Simulation summary

With RPBE + harmonic transition-state theory on rescaled r²SCAN geometries and vibrations, we obtain for Ar diffusing interstitially in Ir (Fm-3m, cubic) (remark: not checked against measurements; the small cell strains the interstitial, raising its energy; the small cell strains the saddle, raising its energy; most of the impurity would be trapped at vacancies, so a measured diffusivity would be lower) a log₁₀ D (D in m²/s) at 100 °C of -17.3, a log₁₀ D (D in m²/s) at 400 °C of -12.3, a log₁₀ D (D in m²/s) at 800 °C of -9.9, an Arrhenius activation energy Ea of diffusion at 400 °C of 0.84 eV and a log₁₀[D₀/(m² s⁻¹)] at 400 °C of -6.0.
Calculations on a Si atom occupying an Al lattice site next to a Hf atom occupying an Al lattice site in theta-Al2O3 (charge -1, spin 1/2, on the Al site with 4 O at a mean 1.77 Å and the Al site with 6 O at a mean 1.93 Å, about Cs symmetry, nucleus: Al with 6 O at 1.78 to 1.98 Å, 3.08 Å from the atom with the most spin, mean of 2 alike) with DD-PBE0 on HSE06 geometries (remark: the isotropic part lacks core polarization) yield a ²⁷Al Fermi contact coupling A_iso of 43.2 MHz and a ²⁷Al anisotropic hyperfine constant b (A∥ = a + 2b) of 1.74 MHz.
Calculations on a C atom (in C6H16N2Zr; bonded to 3 H and N; one of 2 alike) of the adsorbed product of the step O-H* + O-Zr(NEtMe)3* → (O)2Zr(NEtMe)2* + HNEtMe (earlier: Zr(NEtMe)4 binds at O-H and loses NEtMe as HNEtMe) on hydroxyl-terminated hexagonal La2O3(0001) with a surface OH density of 10.0 nm⁻² (areal coverage of 0.83 per square nanometer) with r²SCAN+rVV10 (remark: one of several forms of this termination; the surface is metastable, as it has a lower form; the product may have lower forms) yield a carbon–hydrogen bond length of 1.10 Å, a carbon–nitrogen bond length of 1.45 Å and a height above the topmost non-hydrogen atom of the adsorbate-free surface of 2.5 Å.
With RPBE//rev-vdW-DF2, we obtain for Ru/Si-terminated CsCl-type RuSi(110) precovered with 12.3 O per nm², with CO2 adsorbed (0.97 nm² of surface per periodic cell) (remark: the same calculation in rev-vdW-DF2 missed its lab check on clean surfaces; the surface itself rearranges; the layer has a lower arrangement that the search missed; the search may have missed a lower arrangement of the layer; may include a further rebuilding of the surface) a ΔE_ads (negative for stable adsorption) of 0.09 eV and an E_ads − E_ads(clean surface), positive if weaker of 0.00 eV.
With DFT-r2SCAN, we obtain for brittle cleavage parallel to the (01-12) crystallographic plane of Ni-Al compound Ni2Al3 (P-3m1, trigonal) (hP5 Ni2Al3-type) (remark: this method missed its lab check; the indices depend on the axes' setting, which may be turned 180° about c from the usual one; leaves out plastic flow and lattice trapping) a lowest mode-I Griffith critical stress intensity KG among all crack-front directions of 1.04 MPa m^0.5 and a highest mode-I Griffith critical stress intensity KG among all crack-front directions of 1.06 MPa m^0.5.
With harmonic transition-state theory on RPBE//rev-vdW-DF2, we obtain for NH* dissociation into H* and N* on Rh(211) with 9.4 preadsorbed NH per nm² (1.07 nm² of surface per periodic cell) a log10(kf/s⁻¹) at 200 °C of 3.5, a log10(kf/s⁻¹) at 300 °C of 5.1 and a log10(kf/s⁻¹) at 400 °C of 6.3.
With DFT-HSE06, we obtain for Na on C's site in C (Fd-3m) (charge 0, spin 3/2, about Td symmetry, nucleus: C with 4 C at 1.52 to 1.54 Å, 3.67 Å from the atom with the most spin, mean of 12 alike) an isotropic HFCC for ¹³C of 2.32 MHz, a b(¹³C) (where A∥ = a + 2b) of 0.50 MHz, a Voronoi spin population of the atom of 0.009 electrons, a s-projected spin magnetization within the atom's PAW sphere of 0.001 electrons and a spin-up minus spin-down p occupation in the atom's PAW sphere of 0.006 electrons.
With DFT-PBEsol, we obtain for Au diffusing interstitially in O4 Si1 Zr1 (I4_1/amd, tetragonal) (path: the lowest for long-range travel along one line, charge -1) (remark: not checked against measurements) an E_mig of 0.36 eV.
With r²SCAN+rVV10 on r²SCAN geometries, we obtain for the recoil ejection of SiO from the surface of H-capped Si0.5Ge0.5(100)-(2×1) surface (one H per dimer atom) to which 19.6 O per nm² have been added (kick along the outward normal to the group SiO as a whole with ligands that it shared with its neighbours, which has 2 Si-O, 1 Si-Ge and 1 O-Si bonds to the surface and whose Si lies 4.75 Å below the highest atom, 1.22 nm² cell at 0 K) (remark: not checked against measurements) an unrelaxed removal energy of neutral SiO (all atoms fixed) of 12.37 eV.
Calculations on the band of the bend of OH bonded to two Zr (the highest in wavenumber of 4 such; one mode per cell) at the reacting site after the step O-H* + HfCl4 → O-HfCl3* + HCl on hydroxylated m-ZrO2(001) (7.5 μ-OH per nm²) (cell covering 1.1 square nanometres) with r²SCAN+rVV10 (remark: such values missed their lab check in r2SCAN+rVV10; the product may have lower forms) yield a harmonic normal-mode frequency of 1127 cm⁻¹ and a harmonic frequency with H replaced by D of 816 cm⁻¹.
Calculations on an N atom (in H3N2Ni; bonded to 2 H, N and Ni) of the adsorbed product of the step O-Ni(acac)* + N2H4 → O-Ni(NHNH2)* + Hacac (earlier: Ni(acac)2 binds at O-H and loses acac as Hacac) on SiO2(101) (α-cristobalite, single SiOH: 4.9 nm⁻²) (areal coverage of 0.61 per square nanometer) with r²SCAN on r²SCAN+rVV10 geometries (remark: the product may have lower forms) yield a net Bader charge of the nitrogen atom in the ground state of -0.82 e, a Bader atomic charge q(N) in the core-hole final state, hole charge counted of -0.97 e and a number of electrons gained by the adsorbate on core-hole formation from Bader analysis, which overestimates the charge transfer of 0.26.
With DFT (LDA), we obtain for antipolar o-Hf0.5Zr0.5O2 (Pbca) with 6.25% of cation sites occupied by Al and 3.12% by W (σ = 0, single SQS configuration, Zr15Hf14Al2WO64) (remark: not checked against measurements) a min(apc, bpc, cpc) of 4.940 Å, an intermediate pseudocubic lattice parameter of 4.997 Å and a maximum pseudocubic lattice parameter of 5.164 Å.
With DFT-r2SCAN, we obtain for an O atom (bonded to 3 Ga; 2.93 Å from the defect) at an O vacancy holding one H (charge +1; as H on metal; the missing O was bonded to 1 In, 2 Ga and 1 Zn; nearest metals Ga at 1.8 Å, In at 2.3 Å, Ga at 2.8 Å, Zn at 2.9 Å and Zn at 3.2 Å) in amorphous phase of In-Ga-Zn-O with 1:4:1 cation stoichiometry (remark: not checked against measurements; a learned potential made the glass; without the cell's charged background, about 0.2 eV higher per unit of positive charge; with the core hole its sign may differ) an initial-state contribution to the O 1s binding energy shift from the average over O atoms in the defect-free film of 0.56 eV and an initial-state O 1s core-level binding energy shift relative to the same atom in the defect-free structure of 0.22 eV.
Calculations on N on O's site near the interface of SiO2 on the polar faces of Al0.25Ga0.75N (2.1 Å into the amorphous SiO2 from interface 2, the N face, (000-1), of Al0.25Ga0.75N against SiO2, at a site bonded to 1 Ga + 1 Si) with HISS (remark: one site in one model; shallow levels aren't counted) yield a stable charge state at the VBM of Al0.25Ga0.75N of 2 e and a stable charge q at the Al0.25Ga0.75N conduction-band edge Fermi level position of -1 e.
Calculations on Ga-site-doped GaAs (F-43m) with 3.4×10²⁰ B atoms per cm³ (1.56% of that sublattice) (r2SCAN cell size and shape kept as before doping, periodically spaced neutral dopants, local point group -43m) with DFT-r2SCAN (remark: not checked against measurements) yield an average bond length around B of 2.180 Å, a B off-centering distance of 0.00 Å and a mean nearest-neighbour distance at the substitution site in the pristine host of 2.454 Å.
With DFT-r2SCAN, we obtain for an Zn atom occupying an Zr site in amorphous ZrB2 (averaged over sites) (remark: not checked against measurements; a learned potential made the glass; some hops differ from the host atom's; only 1 site gave a value; sites were chosen for an easy hop of the host's atom) an excess activation energy of vacancy-mediated hopping over Zr's own (hop barrier difference less vacancy binding) of -0.30 eV.